Crystal  Case  Method  Largest F-Zr-F angle [degrees]
gaseous ZrF4(AsH3)⁻  doublet, anion of: (arsine)tetrafluorozirconium  ωB97X-D3(BJ)  157